r²SCAN gives SrZn2F6 in #12 (-2.4% isotropic strain within the (001) plane) a d_max from Zn to its first coordination shell of 2.131 Å and an out-of-plane strain normal to (001) of 2.545 %.
HSE gives Zn2Cd3SSe4 in #44 (-0.75% isotropic strain within the (001) plane) a d_max from Zn to its first coordination shell of 2.498 Å and an out-of-plane strain normal to (001) of 0.966 %.